Calculated properties

rev-vdW-DF2 gives an ordered monolayer of the phosphonic acid C18H39O3P (R-PO(OH)2 → RPO3H* + H*, R = octadecyl, H* on a surface anion) on adsorbate-free monoclinic HfO2(-111) surface (4.58 molecules per nm², 2 per cell) (remark: this kind of calculation missed its lab check; a proton has passed between the heads, so the equation gives their average form) a monolayer thickness (top atom of the uncoated surface to top atom of the molecules, excluding H) of 20.5 Å.